First-principles data

TASK gives an O vacancy with added S near the interface of amorphous HfO2 on amorphous InGa3Zn2O8 (0.2 Å into the amorphous HfO2 from interface 1) (remark: one site in one model; a metastable level in HSE06; the passivant doesn't stay bonded at the defect; the defect moves or rebonds away from this site; includes a wider rearrangement of the stack; the same calculation in HSE06 missed its lab check) an ε(+5/+4) − E_VBM, a-InGa3Zn2O8 of 1.10 eV.
HSE06 gives a Si vacancy near the interface of SiO2 on 4H-SiC(11-20) (2.3 Å into the 4H-SiC from interface 1, at a site bonded to 4 C) (remark: one site in one model; the defect moves or rebonds away from this site; this method missed its lab check) an isotropic C-13 hyperfine coupling of the atom with the largest spin density, charge state -1 of 119.4 MHz.